Simulation summary

aluminum nitride, substitutional Li on the Al site paired with interstitial H (Li$_{\mathrm{Al}}$–H$_{\mathrm{i}}$), charge 0, spin 1/2, about Cs symmetry, nucleus: Al with 4 N at 1.87 to 1.93 Å and 1 Li at 2.62 Å, 1.93 Å from the atom with the most spin
functional: r2SCAN on HSE06 geometries
quadrupole coupling eQVzz/h of ²⁷Al: 6.93 MHz
net spin on the atom (in its Voronoi cell): -0.001 electrons

α-alumina (No. 167), substitutional Co on the Al site (Co$_{\mathrm{Al}}$), charge +1, spin 1/2, about C3 symmetry, nucleus: Al with 6 O at 1.84 to 2.04 Å, 3.57 Å from the atom with the most spin, mean of 3 alike
functional: PBEsol on HSE06 geometries
quadrupole coupling eQVzz/h of ²⁷Al: 3.21 MHz
net spin on the atom (in its Voronoi cell): 0.001 electrons